Computed values

HSE predicts that the Ga$_\text{Si}$ defect in 3C-silicon carbide [F$\bar{4}$3m] (3C polytype, charge 0, spin 1/2, about C3v symmetry, nucleus: C with 4 Si at 1.88 to 1.89 Å, 6.31 Å from the atom with the most spin, mean of 3 alike) has an A$_{iso}$(¹³C) of 2.17 MHz, a ¹³C anisotropic hyperfine parameter b (A∥ = a + 2b) of 1.76 MHz, an atomic spin population (Voronoi partitioning) of 0.015 electrons, a s-projected spin magnetization within the atom's PAW sphere of 0.001 electrons and a N$_{p}$↑ − N$_{p}$↓ in the atom's PAW sphere of 0.010 electrons.
r²SCAN on HSE06 geometries predicts that the Nb$_\text{Ge}$ defect in α-germanium (at the measured lattice, charge -1, spin 1, about Td symmetry, nucleus: Nb with 4 Ge at 2.53 Å, part of the defect and with the most spin) (remark: not checked against measurements; a mean over unlike nuclei or directions) has a ⁹³Nb quadrupole coupling constant e²Qq/h of 0.00 MHz.
HISS predicts that the Hg$_\text{Sn}$ defect in cassiterite (tin dioxide) (net spin 1 μB at charge -1 and 0 μB at charge -2) (remark: such values missed their lab check) has a reorganization energy in charge state -1, from the optimized geometry of charge state -2 of 0.87 eV, a Huang–Rhys factor for lattice relaxation after the charge-state change -2 → -1, evaluated in charge state -1 of 17, an energy of the effective phonon mode at charge -1, 1D configuration coordinate for the -1/-2 transition of 43 meV, a reorganization energy in charge state -2, from the optimized geometry of charge state -1 of 1.00 eV, a Huang–Rhys factor for lattice relaxation after the charge-state change -1 → -2, evaluated in charge state -2 of 20 and an energy of the effective phonon mode at charge -2, 1D configuration coordinate for the -1/-2 transition of 43 meV.
GGA-PBEsol gives the band of the antisymmetric deformation of CH3 bonded to N (the higher in wavenumber of 2 such; 2 modes per cell) at the reacting site before the step NMe2* + H* → HNMe2 (earlier: HNMe2 dissociates at a bond to H) on bare Rh(111) surface (1.0 nm² cell) (remark: such values missed their lab check in r2SCAN+rVV10) an intensity-weighted band centre (harmonic) of 1404 cm-1.